Computed values

α-cristobalite SiO₂ (101) with silanol number αOH = 4.9 nm⁻² (single silanols), O atom (in C6H18N3O3Zr; bonded to H and O; donating an H bond to O) of the adsorbed product of the step O-Zr(NMe2)3* + O3 → O-Zr(NMe2)2(NMeCH2-OOOH)* (earlier: Zr(NMe2)4 binds at O-H and loses NMe2 as HNMe2), 0.61 nm⁻² coverage; PBEsol ΔSCF on r2SCAN+rVV10 geometries (remark: its lab check passed, but had no case like this; the product may have lower forms; less sure, as electrons probably drifted into a level that the hole pulls down); O 1s BE (vs. E_vac of the adsorbate-free surface, one-point calibration to experiment): 539.23 eV; O 1s BE shift from the substrate signal: 1.29 eV
bare Cu(111) slab, O atom (bonded to C and Ge, and to Cu of the surface; O-C 1.42 Å, O-Ge 2.03 Å, O-surface Cu 1.99 Å; one of 2 alike) of intact adsorbed Ge(OMe)4, 1.14 nm⁻² coverage; PBEsol ΔSCF on r2SCAN+rVV10 geometries (remark: its lab check passed, but had no case like this; at best metastable, as a reacted form is lower); O 1s binding energy (referenced to the Fermi level, calibrated to one measured line): 530.51 eV
HfO₂ (amorphous, 6.7 surface OH per nm²), surface O atom (bonded to 2 Hf, and to C of the adsorbate; 2.3 Å below the adsorbate-free surface's top heavy atom) beside intact adsorbed CF2, 0.84 nm⁻² coverage; r2SCAN ΔSCF on r2SCAN+rVV10 geometries (remark: its lab check passed, but had no case like this; one small patch, and a learned potential made the glass; partly dissociated, with a bond stretched by over 18%; at best metastable, as a reacted form is lower; a bond of the surface opens); O 1s BE (vs. E_vac of the adsorbate-free surface, one-point calibration to experiment): 536.10 eV; O 1s BE shift from the substrate signal: 1.75 eV; initial-state contribution to the substrate-referenced oxygen 1s binding-energy shift: 1.00 eV; final-state relaxation term in BE(O 1s) − BE(substrate O 1s): 0.75 eV
hydroxylated wurtzite ZnO(0001) (5.6 bridging OH/nm²), surface O atom (bonded to H and Zn, and to Ga of the adsorbate; 0.6 Å above the adsorbate-free surface's top heavy atom) beside the adsorbed product of the step O-Ga(NMe2)2* + H2O → O-Ga(NMe2)(OH)* + HNMe2 (earlier: Ga(NMe2)3 monomer binds at O-H and loses NMe2 as HNMe2), 0.92 nm⁻² coverage; PBEsol ΔSCF on r2SCAN+rVV10 geometries (remark: its lab check passed, but had no case like this; the slab has an unscreened polarization field; the slab's own field lowers the top's lines by roughly 0.2 eV against the substrate's; the product may have lower forms); O 1s BE (vs. E_vac of the adsorbate-free surface, one-point calibration to experiment): 535.17 eV; O 1s BE shift from the substrate signal: 1.64 eV
hydroxylated anatase TiO₂(001) surface (4.7 terminal OH/nm²), surface O atom (bonded to Ti; accepting an H bond from N, accepting an H bond from O; 0.2 Å below the adsorbate-free surface's top heavy atom) beside reacted NEt3 (turned into C6H16N (with H from the slab, with no bond to the surface)), 0.78 nm⁻² coverage; r2SCAN ΔSCF on r2SCAN+rVV10 geometries (remark: the real surface's full reconstruction is left out; other products may be lower); O 1s BE (vs. E_vac of the adsorbate-free surface, one-point calibration to experiment): 535.25 eV; O 1s BE shift from the substrate signal: -0.41 eV; initial-state contribution to the substrate-referenced oxygen 1s binding-energy shift: -0.73 eV; final-state relaxation term in BE(O 1s) − BE(substrate O 1s): 0.32 eV
amorphous Al2O3 with 7.2 OH per nm², surface O atom (bonded to 3 Al, and to Ti of the adsorbate; 1.8 Å below the adsorbate-free surface's top heavy atom) beside intact adsorbed Ti(OiPr)4, coverage 0.45 per nm²; HSE06 ΔSCF on r2SCAN+rVV10 geometries (remark: its lab check passed, but had no case like this; one small patch, and a learned potential made the glass; the surface is metastable, as it has a lower form; a bond of the surface opens); O 1s BE (vs. E_vac of the adsorbate-free surface, one-point calibration to experiment): 536.32 eV; O 1s BE shift from the substrate signal: 0.33 eV